compound & symmetry & system & functional & result \\
\hline
Nb1 S6 Ta2 W1 & R3 & - & r2SCAN meta-GGA & formation energy from the elements -0.9 eV per atom \\
Cd1 Hg1 Se1 Te1 & Pm & uniaxial strain ∥ [001]: -1.6% & r2SCAN meta-GGA & a-axis lattice constant 6.409 angstrom; b 4.511 angstrom; c-axis lattice parameter 8.868 angstrom; density ρ 6.730 g/cm^3; average distance from each atom to its closest neighbor 2.714 angstrom; minimum distance from Se to its nearest neighbors 2.668 angstrom \\
Cs2 Na1 Ta1 Te4 & I-42m & - & r2SCAN meta-GGA & density ρ 4.793 g/cm^3; average distance from each atom to its closest neighbor 2.994 angstrom; a-axis lattice constant 9.303 angstrom; c-axis lattice parameter 7.848 angstrom; mean nearest-neighbour distance of Te 2.625 angstrom \\
Ge1 Si5 & I-4m2 & uniaxial strain ∥ [110]: -2% & DFT (PBEsol) & E$_{strain}$ 2.981 meV per atom; axial stress under uniaxial loading (tensile positive) -2.273 GPa \\